{"formula": "Mg3Y3AgZn2", "sg": "P31m", "case": "neutral zinc-on-yttrium antisite defect (Zn_Y), 27-atom cell", "xc": "PBEsol", "mean density of states in a window of roughly ±0.4 eV centred on E_F [states/eV per atom]": 0.776}
{"formula": "La3AlO", "sg": "Pm-3m", "xc": "HSE06", "mean density of states in a window of roughly ±0.4 eV centred on E_F [states/eV per atom]": 0.489}
{"formula": "Ba2TiTaO6", "sg": "Fm-3m", "case": "tungsten replacing tantalum (W_Ta), 1 in 4", "xc": "WC", "mean density of states in a window of roughly ±0.4 eV centred on E_F [states/eV per atom]": 0.236}
{"formula": "Co2VSiGe", "sg": "Cmcm", "xc": "r2SCAN", "mean density of states in a window of roughly ±0.4 eV centred on E_F [states/eV per atom]": 0.833, "electron spin polarization in an energy window around E_F [%]": 5.71, "largest single-site spin moment (m_max) [μB]": 2.093, "alloy formation enthalpy from the I4/mmm parent compounds Co2VSi2 and Co2VGe2 [meV atom⁻¹]": -1.219}
{"formula": "Sr2Ni2As2N", "sg": "P-1", "xc": "WC", "mean density of states in a window of roughly ±0.4 eV centred on E_F [states/eV per atom]": 0.629}
{"formula": "Mg4Pt2GaSi", "sg": "P-6m2", "xc": "r2SCAN", "mean density of states in a window of roughly ±0.4 eV centred on E_F [states/eV per atom]": 0.170}
{"formula": "Mg2Ir5AlB2", "sg": "P4/mbm", "case": "neutral magnesium-on-iridium antisite defect (Mg_Ir) (4-fold site), 40-atom cell", "xc": "vdW-DF2", "mean density of states in a window of roughly ±0.4 eV centred on E_F [states/eV per atom]": 0.254}
{"formula": "Pd5AuAs", "sg": "P4/mmm", "xc": "HISS", "mean density of states in a window of roughly ±0.4 eV centred on E_F [states/eV per atom]": 0.320}
{"formula": "Fe2Al3Si", "sg": "Fd-3m", "case": "Ni substituting for Si, 1 in 4", "xc": "LDA", "mean density of states in a window of roughly ±0.4 eV centred on E_F [states/eV per atom]": 0.678}
{"formula": "CaY2Cu2Al7", "sg": "R-3m", "xc": "PBEsol", "mean density of states in a window of roughly ±0.4 eV centred on E_F [states/eV per atom]": 0.404}
{"formula": "ordered ZrRhIn0.5Ga0.5", "sg": "Amm2", "xc": "LDA", "mean density of states in a window of roughly ±0.4 eV centred on E_F [states/eV per atom]": 0.742}
{"formula": "A15 V3Ni", "case": "indium replacing nickel (In_Ni), 1 in 8", "xc": "r2SCAN", "mean density of states in a window of roughly ±0.4 eV centred on E_F [states/eV per atom]": 1.267}
{"formula": "Sr2Au3Ag", "sg": "Cm", "case": "neutral gold monovacancy (V_Au) (site 3 of 3), 24-atom cell", "xc": "HSE06", "mean density of states in a window of roughly ±0.4 eV centred on E_F [states/eV per atom]": 0.285}
{"formula": "MgPtSn", "sg": "P-62m", "case": "aluminum replacing platinum (Al_Pt) (next to 3 Mg and 6 Sn), 1 in 9", "xc": "HSE06", "mean density of states in a window of roughly ±0.4 eV centred on E_F [states/eV per atom]": 0.275}
{"formula": "Ba2MgSbO6", "sg": "Fm-3m", "case": "Si substituting for Sb, 1 in 4", "xc": "HSE06", "remark": "doubtful: the average over energy may be far from the value at the Fermi level itself, and can even change the other way", "mean density of states in a window of roughly ±0.4 eV centred on E_F [states/eV per atom]": 0.485}
{"formula": "HfVS2Se2", "case": "neutral sulfur monovacancy (v_S) (next to 1 Hf and 2 V) in a sheet, 36-atom cell", "xc": "optPBE-vdW", "mean density of states in a window of roughly ±0.4 eV centred on E_F [states/eV per atom]": 0.410, "electron spin polarization in an energy window around E_F [%]": 53.92, "total magnetic moment per cell [μB]": 7.984, "largest single-site spin moment (m_max) [μB]": 1.427}
{"formula": "Hf2Cr3Ir", "sg": "P6_3/mmc", "case": "titanium replacing hafnium (Ti_Hf), 8.33% Ti", "xc": "r2SCAN", "mean density of states in a window of roughly ±0.4 eV centred on E_F [states/eV per atom]": 0.885}
{"formula": "UAu2Sn", "sg": "R-3m", "case": "Ni substituting for Au, 1 in 16", "xc": "LDA", "mean density of states in a window of roughly ±0.4 eV centred on E_F [states/eV per atom]": 1.862, "electron spin polarization in an energy window around E_F [%]": 0.31, "total magnetic moment per cell [μB]": 0.148, "largest single-site spin moment (m_max) [μB]": 1.870}
{"formula": "RuB2", "sg": "Pmmn", "xc": "PBEsol", "mean density of states in a window of roughly ±0.4 eV centred on E_F [states/eV per atom]": 0.255}
{"formula": "UNi4In", "sg": "F-43m", "xc": "r2SCAN", "mean density of states in a window of roughly ±0.4 eV centred on E_F [states/eV per atom]": 1.038}
{"formula": "BaPdP", "sg": "P2_13", "xc": "r2SCAN", "mean density of states in a window of roughly ±0.4 eV centred on E_F [states/eV per atom]": 0.414}
{"formula": "Cr12PdRh3", "sg": "Fm-3", "xc": "PBEsol", "mean density of states in a window of roughly ±0.4 eV centred on E_F [states/eV per atom]": 1.403, "alloy formation enthalpy from the Pm-3n parent compounds Cr3Rh and Cr3Pd [meV atom⁻¹]": 0.977}
{"formula": "W2MoAl3N6", "sg": "P3m1", "case": "neutral nitrogen monovacancy (V_N) (site 4 of 6), 48-atom cell", "xc": "r2SCAN", "mean density of states in a window of roughly ±0.4 eV centred on E_F [states/eV per atom]": 0.264, "electron spin polarization in an energy window around E_F [%]": -7.01, "largest single-site spin moment (m_max) [μB]": 0.617}
{"formula": "Cu3SbSe4", "sg": "I-42m", "case": "phosphorus replacing antimony (P_Sb), 1 in 4", "xc": "AM05", "mean density of states in a window of roughly ±0.4 eV centred on E_F [states/eV per atom]": 0.325}